We ran PBEsol on GaBNP (P3m1) (+2.4% biaxial strain in the (0001) plane) and found that its lattice constant a is 3.256 Å, its lattice constant c is 5.324 Å, its density is 4.264 g/cm³, its mean distance to the nearest neighbour is 1.792 Å, its shortest distance from B to its first shell of neighbours is 1.578 Å and its longest distance from B to its first shell of neighbours is 1.578 Å.